LaCoAl (C2/m, monoclinic), (001) face, without spin polarization; DFT (PBEsol); E_vac − E_F 2.62 eV
TlCa4GdTh3Br23 (Pm, monoclinic); hybrid DFT (HSE06); theoretical smallest direct band-gap energy E_g,dir 1.30 eV
KBaScMoO6 (P4/nmm), (001) surface; DFT (r2SCAN); ionisation energy 4.20 eV
CdZn3S4 (I-42m, tetragonal); DFT (r2SCAN); E_form -0.93 eV/atom